DFT results

| crystal | space group | method | remark | mixing energy relative to AuHS and AuHSe in the Aem2 structure [meV per atom] |
|---|---|---|---|---|
| Au4H4SeS3 | Cm | r²SCAN+D3(BJ) | doubtful: the cell and its end members may not have kept one structure | 3.682 |